First-principles data

rSCAN gives CSn2Pb in Pmn21, no. 31 (remark: doubtful: it includes the strain energy of another functional's geometry) an energy of mixing ΔE_mix (reference states: CPb3 and CSn3, both in space group Pmmn) of -17.84 meV atom⁻¹.